Computed values

Compound, Space group, Case, Functional, Remark, Result
molybdenum (Mo), Im3̄m, "Mn_Mo-H_i pair, separated by 2.80 Å, 2 host atoms adjacent to both, 4 Mo around H, 108-site supercell", r²SCAN, "not checked against measurements; the functionals find different magnetic states; this functional magnetizes the host in some of these cells, perhaps spuriously", binding energy of the complex (positive if association is favoured) 0.113 eV
copper (Cu), Fm3̄m, "Mg-P complex formed by replacing two Cu atoms with one Mg and one P, separated by 4.40 Å, their lattice sites by 4.37 Å, 2 host atoms adjacent to both, 108-site supercell", RPBE on rescaled r²SCAN geometries, the same calculation in r2SCAN missed its lab check on indium's pairs in Cu and Ag, binding energy of the complex (positive if association is favoured) 0.011 eV
Ru, P63/mmc, "Ti-S pair (Ti on Ru's site and S on Ru's site), 96-site supercell, 2.62 Å apart, on lattice sites 2.65 Å apart, sharing 1 host neighbour", PBEsol on rescaled r²SCAN geometries, the same calculation in r2SCAN missed its lab check on indium's pairs in Cu and Ag, binding energy of the complex (positive if association is favoured) 0.288 eV
Zr single atom + 2 V_Se2 (adjacent columns) in free-standing 1H-MoSe₂ monolayer, -, -, rev-vdW-DF2 on r²SCAN+rVV10 geometries, "the same calculation in r2SCAN+rVV10 missed its lab check; at its deepest site the atom has taken the place of one Mo, which it pushed off", "E_ads at the most favorable site, referenced to the isolated atom, positive for binding 6.99 eV; relative energy of the deepest site (zero: adatom on pristine sheet) -4.42 eV"
isolated Re atom on free-standing monolayer h-BN with a 55-77 Stone-Wales defect, -, -, HSE06+rVV10 on r²SCAN+rVV10 geometries, the same calculation in r2SCAN+rVV10 missed its lab check; a site away from the opening is lower, "E_ads at the most favorable site, referenced to the isolated atom, positive for binding 2.35 eV; relative energy of the deepest site (zero: adatom on pristine sheet) -2.14 eV"
one Sb atom on defect-free freestanding single-layer InSe, -, -, HSE06+rVV10 on r²SCAN+rVV10 geometries, the same calculation in r2SCAN+rVV10 missed its lab check, "E_ads at the most favorable site, referenced to the isolated atom, positive for binding 0.48 eV"
ruthenium aluminide (RuAl), Pm3̄m, "pair of carbon and hydrogen interstitials, CsCl type structure, 108-site supercell, 1.99 Å apart, sharing 3 host neighbours, C beside 2 Al and 4 Ru, H beside 2 Al and 2 Ru", RPBE on rescaled r²SCAN geometries, not checked against measurements, binding energy of the complex (positive if association is favoured) -0.649 eV
one F atom on free-standing graphene with a divacancy rebuilt as three pentagons and three heptagons, -, -, HSE06-D3(BJ) on r²SCAN+rVV10 geometries, barely checked against measurements, "binding energy Eb at the lowest-energy site (with respect to the isolated atom, positive for binding) 2.91 eV; adsorption energy referenced to ½ F₂, at the deepest site -2.15 eV; ΔE vs a pristine-sheet adatom (deepest site) -1.67 eV"
"one Ga atom on suspended single-layer 1T-HfSe₂ with a closest-spaced pair of V_Se, one per face", -, -, HSE06+rVV10 on r²SCAN+rVV10 geometries, the same calculation in r2SCAN+rVV10 missed its lab check; the empty opening is metastable, "E_ads at the most favorable site, referenced to the isolated atom, positive for binding 2.65 eV; relative energy of the deepest site (zero: adatom on pristine sheet) -0.46 eV"
"1H-MoS₂ monolayer (free-standing) with two nearest-possible S vacancies on opposite faces, plus one Br atom", -, -, RPBE-D3(0) on r²SCAN+rVV10 geometries, barely checked against measurements, "binding energy Eb at the lowest-energy site (with respect to the isolated atom, positive for binding) 2.69 eV; adsorption energy referenced to ½ Br₂, at the deepest site -1.58 eV; ΔE vs a pristine-sheet adatom (deepest site) -1.97 eV"
one Ca atom on free-standing monolayer 1T-HfS2 with one S vacancy in the upper face, -, -, RPBE on r²SCAN+rVV10 geometries, the same calculation in r2SCAN+rVV10 missed its lab check; a site away from the opening is lower, "E_ads at the most favorable site, referenced to the isolated atom, positive for binding 2.69 eV; relative energy of the deepest site (zero: adatom on pristine sheet) 0.28 eV"
one Ta atom adsorbed on 4% biaxially tensile-strained free-standing pristine monolayer h-BN, -, -, HSE06+rVV10 on r²SCAN+rVV10 geometries, the same calculation in r2SCAN+rVV10 missed its lab check, "E_ads at the most favorable site, referenced to the isolated atom, positive for binding 1.03 eV; penetration transition-state energy vs. free atom 1.98 eV"
"one Sr atom on unsupported monolayer 1H-MoS₂ with a 21.8° tilt boundary of pentagon-heptagon pairs, Mo-Mo bonded", -, -, rev-vdW-DF2 on r²SCAN+rVV10 geometries, the same calculation in r2SCAN+rVV10 missed its lab check, "E_ads at the most favorable site, referenced to the isolated atom, positive for binding 4.28 eV; penetration transition-state energy vs. free atom 2.41 eV; relative energy of the deepest site (zero: adatom on pristine sheet) -2.98 eV; relative energy of the pass-through transition state (zero: adatom on pristine sheet) 3.71 eV"
Pb single atom + 2 V_S2 (adjacent columns) in free-standing 1H-MoS₂ monolayer, -, -, RPBE on r²SCAN+rVV10 geometries, the same calculation in r2SCAN+rVV10 missed its lab check, "E_ads at the most favorable site, referenced to the isolated atom, positive for binding 2.61 eV; penetration transition-state energy vs. free atom 1.34 eV; relative energy of the deepest site (zero: adatom on pristine sheet) -2.01 eV; relative energy of the pass-through transition state (zero: adatom on pristine sheet) 1.93 eV"
aluminum (Al), Fm3̄m, "interstitial-substitutional O-P pair (P on the Al site), separated by 4.57 Å, 1 host atom adjacent to both, 4 Al around O, 108-site supercell", RPBE on rescaled r²SCAN geometries, not checked against measurements, binding energy of the complex (positive if association is favoured) 0.033 eV
one Sn atom on free-standing monolayer 1H-MoTe2 with one Te vacancy in the upper face, -, -, rev-vdW-DF2 on r²SCAN+rVV10 geometries, the same calculation in r2SCAN+rVV10 missed its lab check, "E_ads at the most favorable site, referenced to the isolated atom, positive for binding 3.70 eV; penetration transition-state energy vs. free atom 0.59 eV; relative energy of the deepest site (zero: adatom on pristine sheet) -2.52 eV; relative energy of the pass-through transition state (zero: adatom on pristine sheet) 1.77 eV"